Calculated properties

- Hf-substituted Ruddlesden-Popper Sr₃Ti₂O₇ (1 Hf on Ti sites per 2 f.u.), zero-stress equilibrium geometry, C2 symmetry: r²SCAN+rVV10 (remark: not checked against measurements) average Sr bond length 2.690 Å, shortest bond distance involving strontium 2.451 Å, Sr effective coordination number 9.2, maximum displacement of strontium atoms from their ideal sites 0.11 Å, average Hf bond length 2.053 Å, shortest bond distance involving hafnium 2.043 Å
- reaction Mo(PhMe)2(g) + 6 CH3CH2OH(g) → Mo(s) + 6 CH3CHO(g) + 7 C2H4(g): ωB97M(2) with measured sublimation enthalpies (remark: the same calculation in ωB97M-V missed its lab check) ΔHr at 298 K 6.17 eV
- α-cristobalite SiO₂(101) slab with single (Q3) silanols at a coverage of 4.9 nm⁻², C atom (in C6H20HfN3O3Zr; bonded to 3 H and N; one of 6 alike) of the adsorbed product of the step Hf-O-H* + Zr(NMe2)4 → Hf-O-Zr(NMe2)3* + HNMe2 (earlier: HfCl4 binds at O-H and loses Cl as HCl, then H2O replaces the grafted group's Cl with OH, releasing HCl (three times)), surface coverage 0.61 nm⁻²: PBEsol ΔSCF on r²SCAN+rVV10 geometries (remark: not checked against measurements; the product may have lower forms) change in C 1s binding energy from that of C bonded to 3 H and N in tetrakis(dimethylamino)zirconium vapour -0.25 eV
- a-InGaZnO₄ (cooling rate 3 K/ps), O atom (neighbours Ga at 1.96 Å (which has 4 O), Ga at 1.96 Å (4 O), Zn at 2.13 Å (5 O), In at 2.30 Å (6 O); 2.68 Å from the defect) at an O vacancy (charge +1; the missing O was bonded to 1 In, 1 Ga and 2 Zn; nearest metals In at 1.7 Å, Ga at 2.0 Å, Zn at 2.3 Å, Zn at 2.6 Å and Ga at 3.5 Å): LAK on r²SCAN geometries (remark: a learned potential made the glass; this form is never the stable one in HSE06) s contribution to the local spin moment in the PAW sphere 0.004 electrons, α minus β p-electron population in the atom's PAW sphere 0.044 electrons
- gaseous FeH2(CO), name: carbonyldihydridoiron: r²SCAN-D4//ωB97X-D3(BJ) (remark: not checked against measurements; a ground state's spin is unsure; not a one-electron transition, so may not be a spectrum's first strong band) vertical first electron affinity 1.44 eV
- gas-phase DEA pathway from InCl(OH₂) to Cl plus an In(OH₂)⁻ ion consisting of weakly bound subunits: r²SCAN-D4//ωB97X-D3(BJ) (remark: not checked against measurements) 0 K thermochemical threshold energy 4.02 eV
- outward hopping of atomic N at the Ta(110) facet, N areal density 1.6 nm⁻², from the energetically preferred site 2.15–4.3 Å below the surface to that in the top 2.15 Å: RPBE + harmonic transition-state theory on rescaled rev-vdW-DF2 geometries and vibrations log₁₀ rate constant (s⁻¹) at 200 °C -6.5, log₁₀ rate constant (s⁻¹) at 300 °C -3.1, log₁₀ rate constant (s⁻¹) at 400 °C -0.7
- otherwise H-terminated 4H-SiC(0001̄) with bilayer steps, reaction SiHCl3(g) → SiCl3* + H* (dissociative adsorption; SiCl3 goes to the C atom and H to the Si atom) at an atom of a step's edge and a top atom bonded to it (bare Si and bare C), A = 2.62 nm² per surface cell: rev-vdW-DF2//r²SCAN+rVV10 (remark: not checked against measurements) ΔE_ads before reaction (negative if bound) -0.47 eV, reaction energy ΔE, separated reactants → product -3.05 eV
- a-InGaO (In:Ga = 1:1), In atom (bonded to 6 O at 2.07 to 2.52 Å), defect-free, melt-quenched sample 2: HSE06 on r²SCAN geometries (remark: such values missed their lab check, which had only other elements; a learned potential made the glass) ¹¹⁵In quadrupolar coupling constant C_Q 158 MHz
- monoclinic HfO₂ (P2₁/c, #14), oxygen–hafnium divacancy (VO–VHf), charge -3, spin 1/2, on the O site with 3 Hf at a mean 2.08 Å, about C1 symmetry, nucleus: O with 4 Hf at 2.15 to 2.23 Å, 2.23 Å from the atom with the most spin: PBEsol on HSE06 geometries (remark: the sign means little, as η is near 1) CQ(¹⁷O) -0.56 MHz
- hydrolysis of the Si–O bond in Si(OH)₃-OHf(OH)₃ (hafnium silicate cluster model) by water in aqueous solution, pure water, 3 explicit water molecules added, via the associative pathway: ωB97M-V/SMD//B3LYP-D4 (remark: this method missed its lab check; the change with temperature is unreliable; the metal has fewer neighbors than in many solids, so may react far more easily than its film; the metal may hold too few waters; forms with a further bridge, which can be much lower, were left out) overall free-energy barrier ΔG‡ (80 °C, largest climb from the reactants or any earlier minimum) 76.5 kJ/mol, log₁₀(k_TST/s⁻¹) per bond (pure H₂O, 80 °C) 1.5, overall free-energy barrier ΔG‡ (160 °C, largest climb from the reactants or any earlier minimum) 79.1 kJ/mol, log₁₀(k_TST/s⁻¹) per bond (pure H₂O, 160 °C) 3.4
- Cr-substituted polar orthorhombic HfO₂ with Cr on 18.8% of cation sites and 4.69% of the O sites vacant to compensate it, fully relaxed (zero stress), one Hf₂₆Cr₆O₆₁ SQS realization, single ferroelectric domain, Voigt axes 1 ∥ long lattice vector and 3 ∥ P counted from fluorite: HSE06 (remark: not checked against measurements) stiffness coefficient C44 82 GPa, stiffness coefficient C55 41 GPa, stiffness coefficient C66 79 GPa
- the second intermediate in the aqueous cleavage of the Si-O bond of Si(OH)3-OSiH3 (a cluster model of SiO2) by water (helped by acetic acid), 3 further explicit waters, etchant at 1 mol/L, associative path; at this point: adduct: ωB97M-V/SMD//B3LYP-D4 WBI(Si–O_leaving) 0.52, intrinsic atomic orbital partial charge on the central silicon atom 1.86 e, leaving-oxygen IAO charge -1.02 e
- an adlayer of Me-amd on Co(0001), 1.33 nm² cell, Me-amd: N,N'-dimethylacetamidinate: optB88-vdW//rev-vdW-DF2 (remark: not checked against measurements) average formation energy per adsorbate at a coverage of 0.8 nm⁻², relative to gas-phase CH₄, NH₃ and H₂ 3.00 eV, average formation energy per adsorbate at a coverage of 1.5 nm⁻², relative to gas-phase CH₄, NH₃ and H₂ 3.06 eV, average formation energy per adsorbate at a coverage of 2.3 nm⁻², relative to gas-phase CH₄, NH₃ and H₂ 3.10 eV, average formation energy per adsorbate at a coverage of 3.0 nm⁻², relative to gas-phase CH₄, NH₃ and H₂ 3.09 eV, average formation energy per adsorbate at a coverage of 3.8 nm⁻², relative to gas-phase CH₄, NH₃ and H₂ 3.33 eV
- amorphous phase of In-Ga-Zn-O with 5:1:3 cation stoichiometry, O atom (bonded to 3 In and 1 Zn at 2.17 to 2.38 Å), defect-free, melt-quenched sample 1: r²SCAN with semicore states (remark: such values missed their lab check; a learned potential made the glass) ¹⁷O quadrupole coupling constant (C_Q) -2.52 MHz
- bare alpha-Al₂O₃ (0001), Hf atom (bonded to 4 N, and to 3 O of the surface) of intact adsorbed Hf(NEtMe)4, surface coverage 0.73 nm⁻²: r²SCAN ΔSCF on r²SCAN+rVV10 geometries (remark: not checked against measurements; less sure for a transition metal in a compound) ΔEB(Hf 4f7/2) relative to Hf with 4 N nearest neighbors in gas-phase Hf(NEtMe)4 1.81 eV, initial-state part of the Hf 4f7/2 shift (relative to Hf bonded to 4 N in gaseous Hf(NEtMe)4) 2.74 eV, final-state (screening) part of the Hf 4f7/2 shift (relative to Hf bonded to 4 N in gaseous Hf(NEtMe)4) -0.93 eV
- one H atom captured in an O vacancy in a-InGaZnO_x (In:Ga:Zn = 1:4:1), q = -1, H–Ga = 1.58 Å, H–Zn = 1.67 Å, nearest O at 2.27 Å from H: r2SCAN (remark: a learned potential made the glass; this method's wavenumbers just missed their lab check) harmonic ν_max of H 2037 cm-1, net Bader charge of H -0.44 e
- Co(O)H + H⁺ + 2e⁻ channel in the electron ionization of gas-phase Co(O)H₂: r²SCAN-D4//ωB97X-D3(BJ) (remark: not checked against measurements; the double hybrid and the other functionals disagree; a species has a lower, rearranged form; the neutral has a lower form) 0 K thermochemical threshold energy 15.44 eV
- Cl_O in amorphous In-Zn oxide (In:Zn = 5:1), 3-fold O site, pre-defect bonds to In of 2.10/2.11/2.15 Å: HSE06 (relaxed in HSE06) (remark: a learned potential made the glass; not checked against measurements; one site in one model; may include the glass's own relaxation; includes a lasting rearrangement of the glass) (-1/+1) transition level below the conduction band -1.57 eV
- CH₂CHNH/NiAl(110) with mixed Al/Ni termination: optB88-vdW//rev-vdW-DF2 (remark: the same calculation in rev-vdW-DF2 missed its lab check) reaction energy to form it from the gases CH₄, NH₃ and H₂ 2.07 eV
- model native CuO_x surface (Cu₂O(100), 5.6 bridge-bonded OH per nm²) relative to an amorphous SiO₂ surface (4.1 OH per nm²), initial uptake of pentakis(dimethylamido)tantalum with no inhibitor, precursor gas at 10 Pa: transition-state theory on rev-vdW-DF2//r²SCAN+rVV10 (no better than guessing on published processes) (remark: this method missed its lab check on sticking probabilities; first steps on ideal surfaces, not a film's selectivity; one patch of a glass that a learned potential made; the slab has a lower form; this approach missed its lab check on selectivity) lg of the uptake rate on surface-oxidised Cu relative to that on SiO₂, at 150 °C -1.9, lg of the uptake rate on surface-oxidised Cu relative to that on SiO₂, at 250 °C -3.0, lg of the uptake rate on surface-oxidised Cu relative to that on SiO₂, at 350 °C -3.8
- gas-phase reaction Al(CH3CH(CH3)O)Cl2 → Al(CH3CHO)Cl2 + CH3: r²SCAN-D4//PBE0-D3(BJ) (remark: not checked against measurements) ΔrH(298 K) 326.2 kJ/mol
- O₂ on the bare Cu₂O(111) surface, adsorbed as the whole molecule, 0.81 per square nanometre: rev-vdW-DF2//r²SCAN+rVV10 (remark: not checked against measurements) energy of adsorption, negative when adsorption is favorable -0.74 eV
- GaN, F interstitial (Fᵢ), direction-averaged, defect charge -1, carrier-phonon scattering not included: PBEsol (partly with r²SCAN force constants) + T-matrix and Boltzmann transport (remark: the same calculation in r2SCAN missed its lab check on dopants that give free carriers; the defect's scattering is probably a little low) defect concentration giving ΔκL/κL,0 = −10% at 300 K 2e+19 per cm³, defect concentration giving ΔκL/κL,0 = −50% at 300 K 2.8e+20 per cm³